1. LaNiSi2 [Cmcm]: r²SCAN density 5.85 g/cm³, energy above competing phases -25 meV/atom, cohesive energy 5.31 eV/atom, states at Fermi level 0.41 per eV per atom